With r2SCAN, we obtain for an extra Nb atom in amorphous Hf41Si11N48 (relaxed from the largest voids, mean over sites) (remark: a learned potential made the glass) a net Bader charge on Nb at the saddle point of the lowest-barrier jump of 1.24 e, a VB(Nb) at the TS of the lowest-Ea hop of 15.6 Å3, a local magnetic moment of Nb at the transition state of the lowest-barrier jump of 0.1 Bohr magnetons and a nearest-neighbor distance of Nb at the saddle point of the lowest-barrier hop of 2.13 Å. With r2SCAN+rVV10, we obtain for one Nb atom on free-standing monolayer 1T-TiS2 with two S vacancies, one in each face and as close as they can be (where it lands) an electrons lost by Nb according to Bader charge analysis of 1.02 e, a shortest Nb–S interatomic distance of 2.35 Å and a shortest Nb–Ti interatomic distance of 2.63 Å. With r2SCAN, we obtain for N on the O site adjacent to Nb on the Zr site (N_{O}–Nb_{Zr}) in baddeleyite (ZrO2) (charge 0, on the O site with 4 Zr at 2.15 to 2.27 Å, atom: Nb with 1 N at 1.95 Å and 6 O at 1.97 to 2.26 Å, part of the defect) a QTAIM atomic charge of Nb in the ground state of 2.72 e.